r2SCAN+D3(BJ) gives a (11-20)-oriented intermetallic SrCu3 surface in R-3m (8.3 Å film) a calculated band-gap energy of 0.00 eV.
HSE06 gives Sr2NiPt3Si4 (strontium nickel platinum silicide) in P-4m2 a calculated band-gap energy of 0.00 eV.
PBE0-1/3 gives KLi2Sb in Pmmn a calculated band-gap energy of 2.50 eV.
HISS gives In2Al2As3Sb in Cm a calculated band-gap energy of 1.15 eV.
HSE12s predicts that a (001) film of intermetallic Zr3Au2Zn4 (about 14 Å thick ({10-11} on the underlying hexagonal axes)) has a calculated band-gap energy of 0.00 eV.
HSE06 gives BeZn3S4 in Fmm2 a calculated band-gap energy of 3.95 eV.
LDA gives intermetallic Ta2NbAl2 in P4/mbm a calculated band-gap energy of 0.00 eV.
r2SCAN+D4 predicts that Fr5HF4 in I4/m has a calculated band-gap energy of 3.25 eV.
HSE06 predicts that a (001) slab of TlTaSe3 (thallium tantalum selenide) in Pnma (22.1 Å film) has a calculated band-gap energy of 0.90 eV.
HSE06 gives a (11-20) slab of La2PdCuGe2 (lanthanum palladium copper germanide) in P-6m2 (6.4 Å film) a calculated band-gap energy of 0.00 eV.
HSE06 predicts that TaCo6Si6 (tantalum cobalt silicide) in P6/mmm has a calculated band-gap energy of 0.00 eV.
r²SCAN predicts that a (001)-oriented intermetallic Nb2W surface in I4/mmm (19.4 Å film) has a calculated band-gap energy of 0.00 eV.